Calculated properties

When Mg incorporated on the Ga sublattice (MgGa) in Ga2Se4Zn (P-42m) (in the growth regime where the defect forms most readily) is calculated with r2SCAN with HSE06 band edges (remark: further charges may be stable), the formation energy at the VBM for charge state 0 is 1.03 eV and the formation energy at the VBM for charge state -1 is 1.53 eV.
When a Te-on-Zn antisite defect (TeZn) in ordered Cd0.5Zn0.5Te (P-4m2) (in the growth regime where the defect forms most readily) is calculated with r2SCAN+rVV10 with HSE06 band edges (remark: further charges may be stable), the formation energy at the VBM for charge state +2 is 1.01 eV, the formation energy at the VBM for charge state +1 is 1.06 eV, the formation energy at the VBM for charge state 0 is 1.48 eV, the formation energy at the VBM for charge state -1 is 2.71 eV and the formation energy at the VBM for charge state -2 is 3.92 eV.